Simulation summary

zincblende ZnTe, Sb$_{Zn}$ center, charge state +1, free-carrier scattering neglected, defect concentration 1 × 10²⁰ cm⁻³
functional: PBEsol (partly with r2SCAN force constants) + T-matrix and Boltzmann transport
remark: the same calculation in r2SCAN missed its lab check on dopants that give free carriers; the defect's scattering is probably a little low; from a small supercell, whose images affect the defect strongly
lattice thermal conductivity κ$_L$ at 300 K including only the force-constant perturbation of the defect: 7.75 W/mK

Ca-Si co-doped wurtzite GaN with 16.7% Ca and 16.7% Si on the cation sites, (0001) film, -2% biaxial strain, one Ga$_{32}$Ca$_8$Si$_8$N$_{48}$ SQS, lowest-barrier unconstrained switching path found, 48 f.u.
functional: HSE06 on r2SCAN+rVV10 geometries
calculated E$_{gap}$ (at the transition state): 2.67 eV

bare (0001) surface of α-Al$_2$O$_3$, ordered monolayer of the thiol C7H8S (R-SH → RS* + H*, R = benzyl, H* on a surface anion), molecules packed at 2.56 per nm², 1 to a cell
functional: rev-vdW-DF2
remark: not checked against measurements
average reaction energy per adsorbate (uncoated surface and gas as reference, negative = favourable): -2.27 eV
area-normalized reaction energy with respect to the uncoated substrate and the vapor (negative values favorable): -5.8 eV/nm²

substitutional Al on the Mo site at the (112)[1$\bar{1}$0] symmetric tilt grain boundary of C11b MoSi$_2$, 1.22 solute atoms/nm²
functional: DFT-PBEsol
remark: not checked against measurements
segregation energy at the most favourable site relative to the corresponding bulk MoSi$_2$ site, negative if bound: -1.16 eV